Simulation summary

According to PET-MAD-S 1.6 (machine-learned potential), TiRuGe(001) (P4/nmm) (t_film = 12.1 Å) has a surface energy per unit area of 0.9 J m⁻².